{"compound": "Mg2HgZnO4", "space_group": "P4/mmm", "system": "+1% biaxial strain in the (100) plane", "method": "GGA-PBEsol", "calculated band gap [eV]": 0.00}
{"compound": "monoclinic Ga6P2AsSb3", "space_group": "Pm, no. 6", "method": "PW91", "formation energy [eV/atom]": -0.23}